| Crystal | Space group | Method | Average volume per atom [Å³/atom] |
|---|---|---|---|
| orthorhombic Sn$_3$Y$_5$LaN$_2$ | Imm2, No. 44 | SevenNet-0 (machine-learned potential) | 25.9 |